With r²SCAN with semicore states, we obtain for a Ga atom (bonded to 4 O at 1.83 to 1.86 Å) in amorphous InGaZnO4 of low density (4.75 g/cm³) (defect-free, quenched sample 7) (remark: such values missed their lab check; a learned potential made the glass) a quadrupole coupling C_Q of ⁷¹Ga of 9.8 MHz.
With HSE06 on r²SCAN geometries, we obtain for a Ga atom (bonded to 5 O at 1.84 to 2.05 Å) in amorphous indium gallium zinc oxide with an atomic ratio of In:Ga:Zn = 2:2:1 (quenched, defect-free, sample ID 7) (remark: such values missed their lab check; a learned potential made the glass) a quadrupole coupling C_Q of ⁷¹Ga of -8.1 MHz.